r²SCAN predicts that monoclinic Ag2ZnGeSeTe3 in Cm has a mean distance from the Zn site to its 4 nearest neighbours of 2.642 Å.

HSE06 predicts that Ag2ZnSiS3Se in Cm has a mean distance from the Zn site to its 4 nearest neighbours of 2.413 Å.

r²SCAN gives monoclinic Ag2ZnSiSTe3 in Cm a mean distance from the Zn site to its 4 nearest neighbours of 2.619 Å.

r²SCAN gives Ag2ZnGeSe2Te2 in C2 a mean distance from the Zn site to its 4 nearest neighbours of 2.589 Å.

r²SCAN predicts that monoclinic potassium calcium zinc telluride (K2CaZn2Te4) in C2/m has a mean distance from the Zn site to its 4 nearest neighbours of 2.707 Å.

PBEsol predicts that MgZnHg2S4 in Cm has a mean distance from the Zn site to its 4 nearest neighbours of 2.358 Å.

r²SCAN predicts that monoclinic ordered Cd0.25Zn0.75Se0.5S0.25Te0.25 in Cm has a mean distance from the Zn site to its 4 nearest neighbours of 2.490 Å.

r²SCAN gives monoclinic ZnCu2SnTe3Se in Cm a mean distance from the Zn site to its 4 nearest neighbours of 2.618 Å.

r²SCAN predicts that monoclinic Cu2ZnIn2Se3S2 in Cm has a mean distance from the Zn site to its 4 nearest neighbours of 2.437 Å.

PBEsol gives monoclinic Zn6S2Te3Se in Cm a mean distance from the Zn site to its 4 nearest neighbours of 2.502 Å.

r²SCAN gives monoclinic ordered ZnYCuAs1.5P0.5 in Cm a mean distance from the Zn site to its 4 nearest neighbours of 2.476 Å.

r²SCAN predicts that monoclinic ZnAu2GeS2Se2 in C2 has a mean distance from the Zn site to its 4 nearest neighbours of 2.426 Å.

r²SCAN predicts that monoclinic Li2ZnSnSe2Te2 in C2 has a mean distance from the Zn site to its 4 nearest neighbours of 2.574 Å.

r²SCAN gives monoclinic Zn3PCl3 in Pm a mean distance from the Zn site to its 4 nearest neighbours of 2.364 Å.

r²SCAN gives monoclinic Au2ZnSnS3Te in Cm a mean distance from the Zn site to its 4 nearest neighbours of 2.445 Å.

r²SCAN gives monoclinic Zn6TeS4Se in Cm a mean distance from the Zn site to its 4 nearest neighbours of 2.410 Å.

r²SCAN predicts that monoclinic Cu2ZnGeSe3Te in Cm has a mean distance from the Zn site to its 4 nearest neighbours of 2.527 Å.